C<sub>7</sub>H<sub>5</sub>KO<sub>5</sub>S (P-1, triclinic)
functional: r2SCAN+rVV10
slope of E<sub>g</sub> versus pressure: -66.3 meV/GPa
calculated band gap volume deformation potential: 1.00 eV
calculated volume deformation potential of the minimum direct band gap: 0.14 eV
bulk modulus (K): 15.1 GPa

C<sub>9</sub>H<sub>11</sub>N<sub>3</sub>O<sub>2</sub> (Cc, monoclinic)
functional: r2SCAN+rVV10
slope of E<sub>g</sub> versus pressure: -62.6 meV/GPa
calculated band gap volume deformation potential: 0.70 eV
calculated volume deformation potential of the minimum direct band gap: 0.55 eV
bulk modulus (K): 11.2 GPa

Ir<sub>2</sub>CaSr<sub>7</sub>O<sub>12</sub> (R32, rhombohedral)
functional: r²SCAN
slope of E<sub>g</sub> versus pressure: -10.2 meV/GPa
calculated band gap volume deformation potential: 1.11 eV
calculated volume deformation potential of the minimum direct band gap: 0.83 eV
slope of ln(magnetic moment) vs. ln(volume): 0.07
bulk modulus (K): 109 GPa

Sr3GeTe4 (Pmn21)
functional: r2SCAN+rVV10
slope of E<sub>g</sub> versus pressure: -36.4 meV/GPa
calculated band gap volume deformation potential: 1.23 eV
calculated volume deformation potential of the minimum direct band gap: 1.64 eV
bulk modulus (K): 33.7 GPa

ScCd<sub>2</sub>SbO<sub>6</sub> (R3, rhombohedral)
functional: r²SCAN
slope of E<sub>g</sub> versus pressure: 33.2 meV/GPa
calculated band gap volume deformation potential: -5.40 eV
calculated volume deformation potential of the minimum direct band gap: -5.40 eV
bulk modulus (K): 163 GPa

Mg<sub>2</sub>CuF<sub>6</sub> (Cmce, orthorhombic)
functional: r²SCAN
slope of E<sub>g</sub> versus pressure: -15.1 meV/GPa
calculated band gap volume deformation potential: 1.01 eV
calculated volume deformation potential of the minimum direct band gap: 1.10 eV
slope of ln(magnetic moment) vs. ln(volume): 0.04
bulk modulus (K): 66.7 GPa

Ba<sub>3</sub>Ge<sub>2</sub>B<sub>6</sub>O<sub>16</sub> (P-1, triclinic)
functional: r²SCAN
slope of E<sub>g</sub> versus pressure: 38.4 meV/GPa
calculated band gap volume deformation potential: -3.03 eV
calculated volume deformation potential of the minimum direct band gap: -2.56 eV
bulk modulus (K): 78.8 GPa

Na<sub>2</sub>Co(H<sub>2</sub>P<sub>2</sub>O<sub>7</sub>)<sub>2</sub>·4H<sub>2</sub>O (P2<sub>1</sub>/m, monoclinic)
functional: r2SCAN+U+rVV10
slope of E<sub>g</sub> versus pressure: -9.9 meV/GPa
calculated band gap volume deformation potential: 0.30 eV
calculated volume deformation potential of the minimum direct band gap: 0.31 eV
slope of ln(magnetic moment) vs. ln(volume): 0.00
bulk modulus (K): 30.2 GPa

manganese(II) hexafluorotitanate (Fm-3m, cubic)
functional: r2SCAN+U
slope of E<sub>g</sub> versus pressure: -89.4 meV/GPa
calculated band gap volume deformation potential: 7.21 eV
calculated volume deformation potential of the minimum direct band gap: 7.17 eV
slope of ln(magnetic moment) vs. ln(volume): 0.06
bulk modulus (K): 80.6 GPa

Ba2MnSi2O7 (C2/c)
functional: r2SCAN+U
slope of E<sub>g</sub> versus pressure: 36.4 meV/GPa
calculated band gap volume deformation potential: -2.77 eV
calculated volume deformation potential of the minimum direct band gap: -2.58 eV
slope of ln(magnetic moment) vs. ln(volume): 0.01
bulk modulus (K): 76.1 GPa

Cu<sub>2</sub>RbI<sub>3</sub> (Cmcm, orthorhombic)
functional: r2SCAN+rVV10
slope of E<sub>g</sub> versus pressure: 140 meV/GPa
calculated band gap volume deformation potential: -2.26 eV
calculated volume deformation potential of the minimum direct band gap: -2.26 eV
bulk modulus (K): 16.1 GPa

AlScAg<sub>2</sub>O<sub>4</sub> (P-3m1, trigonal)
functional: r²SCAN
slope of E<sub>g</sub> versus pressure: 11.5 meV/GPa
calculated band gap volume deformation potential: -1.68 eV
calculated volume deformation potential of the minimum direct band gap: -3.80 eV
bulk modulus (K): 146 GPa

Pb<sub>2</sub>CaCl<sub>6</sub> (P4<sub>2</sub>/mnm, tetragonal)
functional: r2SCAN+rVV10
slope of E<sub>g</sub> versus pressure: -41.0 meV/GPa
calculated band gap volume deformation potential: 1.46 eV
calculated volume deformation potential of the minimum direct band gap: 1.46 eV
bulk modulus (K): 35.7 GPa

GaBaF<sub>5</sub> (P2<sub>1</sub>, monoclinic)
functional: r²SCAN
slope of E<sub>g</sub> versus pressure: 52.1 meV/GPa
calculated band gap volume deformation potential: -2.49 eV
calculated volume deformation potential of the minimum direct band gap: -2.49 eV
bulk modulus (K): 47.8 GPa

Ca5Ge2Te2 (Cmce)
functional: r2SCAN+rVV10
slope of E<sub>g</sub> versus pressure: 31.8 meV/GPa
calculated band gap volume deformation potential: -1.45 eV
calculated volume deformation potential of the minimum direct band gap: -0.98 eV
bulk modulus (K): 45.6 GPa

LaMnSbO (P4/nmm)
functional: r²SCAN
slope of E<sub>g</sub> versus pressure: -9.6 meV/GPa
calculated band gap volume deformation potential: 0.61 eV
calculated volume deformation potential of the minimum direct band gap: 0.91 eV
slope of ln(magnetic moment) vs. ln(volume): 0.28
bulk modulus (K): 63.4 GPa